Computed values

formula & space group & case & functional & remark & result \\
\hline
Li2TaNbO6 & C2/m & +1.2% uniaxial strain along [100] & DFT (PBEsol) & - & strain-induced change in total energy 0.696 meV/atom; axial stress under uniaxial loading (tensile positive) 1.931 GPa \\
B2 TiZn & Pm-3m & +1.6% biaxial strain in the (001) plane, other dimensions held & PET-MAD-S 1.6 (machine-learned potential) & - & strain-induced change in total energy 5.490 meV/atom; mean in-plane stress (negative in compression) 3.494 GPa \\
ScGa$_{2}$AlO$_{6}$ & #146 & biaxially strained by -1% in the (0001) plane & DFT (PBEsol) & - & strain-induced change in total energy 3.057 meV/atom; mean in-plane stress (negative in compression) -4.677 GPa \\
ZrNb$_{2}$MoN$_{4}$ & #164 & biaxially strained by -2% in the (11$\bar{2}$0) plane & DFT (PBEsol) & doubtful & strain-induced change in total energy 16.55 meV/atom \\
B1 lead selenide & - & biaxially strained by +2% in the (111) plane & GFN1-xTB (tight binding) & - & strain-induced change in total energy 5.253 meV/atom; mean in-plane stress (negative in compression) 1.636 GPa \\
BaSrZrSnO$_{6}$ & #216 & uniaxial [001] strain of -1.5% & PET-OMat-S (machine-learned potential) & - & strain-induced change in total energy 2.508 meV/atom; axial stress under uniaxial loading (tensile positive) -3.771 GPa \\
CoNiGeSi & #26 & uniaxial [100] strain of -1.5% & MACE-MPA-0 (machine-learned potential) & - & strain-induced change in total energy 0.615 meV/atom; axial stress under uniaxial loading (tensile positive) -1.038 GPa \\
Cd$_{6}$TeS$_{3}$Se$_{2}$ & #8 & biaxially strained by +0.5% in the (001) plane & DFT (r2SCAN) & - & strain-induced change in total energy 0.272 meV/atom; mean in-plane stress (negative in compression) 0.315 GPa \\
GeSiN$_{2}$O & #8 & biaxially strained by +1.5% in the (001) plane & DFT-LDA & - & strain-induced change in total energy 5.039 meV/atom; mean in-plane stress (negative in compression) 4.426 GPa \\
CeNi$_{2}$SiGe & #107 & +1.12% shear deformation between [001] and [110] & SevenNet-l3i5 (machine-learned potential) & - & strain-induced change in total energy 0.311 meV/atom; shearing stress (τ) 0.544 GPa \\
SiC (silicon carbide) & #186 & biaxially strained by -1% in the (0001) plane & Tersoff (force field) & - & strain-induced change in total energy 3.913 meV/atom; mean in-plane stress (negative in compression) -6.161 GPa \\
Sn$_{3}$GeSi$_{2}$N$_{8}$ & #6 & (010) biaxial strain, ε$_{∥}$ = +1.6%, ε$_{⊥}$ = 0 & DFT (PBE) & - & strain-induced change in total energy 7.597 meV/atom; mean in-plane stress (negative in compression) 5.501 GPa \\
Sc$_{6}$InN$_{7}$ & #166 & biaxially strained by -1.5% in the (0001) plane & DFT (PBEsol) & - & strain-induced change in total energy 8.200 meV/atom; mean in-plane stress (negative in compression) -7.617 GPa \\
PbCl2 & Fm-3m & +3% uniaxial strain along [110] & MACE-MPA-0 (machine-learned potential) & - & strain-induced change in total energy 1.836 meV/atom; axial stress under uniaxial loading (tensile positive) 0.677 GPa \\
zinc aluminate spinel & - & biaxially strained by -1.6% in the (001) plane & DFT (PBE) & - & strain-induced change in total energy 4.456 meV/atom; mean in-plane stress (negative in compression) -4.422 GPa \\
tetragonal K2SnCl6 & P4/mnc & +2.4% biaxial strain in the (001) plane & DFT (PBE) & - & strain-induced change in total energy 1.225 meV/atom; mean in-plane stress (negative in compression) 0.254 GPa \\
Cs$_{2}$KInI$_{6}$ & #225 & (001) biaxial strain, ε$_{∥}$ = +2.4%, ε$_{⊥}$ = 0 & MACE-MPA-0 (machine-learned potential) & - & strain-induced change in total energy 4.135 meV/atom; mean in-plane stress (negative in compression) 0.502 GPa \\
laffittite (AgHgAsS$_{3}$) & - & biaxially strained by -1% in the (001) plane & PET-OMat-S (machine-learned potential) & - & strain-induced change in total energy 0.943 meV/atom; mean in-plane stress (negative in compression) -0.649 GPa \\
Na$_{9}$Ga$_{4}$ & #63 & biaxially strained by -1.5% in the (001) plane & DFT (PBEsol) & - & strain-induced change in total energy 1.805 meV/atom; mean in-plane stress (negative in compression) -0.720 GPa \\
bütschliite K$_{2}$CaC$_{2}$O$_{6}$ & - & biaxially strained by -1.5% in the (0001) plane & PBE+D3 & - & strain-induced change in total energy 2.813 meV/atom; mean in-plane stress (negative in compression) -1.870 GPa \\
α-tin & - & biaxially strained by +1.5% in the (001) plane & GFN1-xTB (tight binding) & - & strain-induced change in total energy 2.785 meV/atom; mean in-plane stress (negative in compression) 0.854 GPa \\
Fe$_{2}$PtNi & #99 & under uniaxial strain of +3% in the [001] direction, other dimensions fixed & DFT (PBEsol) & doubtful & strain-induced change in total energy 9.811 meV/atom \\
YNbO$_{4}$ (yttrium niobate) & #14 & uniaxial [001] strain of -2.4% & PET-OMAD-S (machine-learned potential) & - & strain-induced change in total energy 3.119 meV/atom; axial stress under uniaxial loading (tensile positive) -3.189 GPa \\
Si$_{3}$GeSn$_{2}$ & #44 & biaxially strained by +1% in the (001) plane & DFT (r2SCAN) & - & strain-induced change in total energy 1.832 meV/atom; mean in-plane stress (negative in compression) 1.215 GPa \\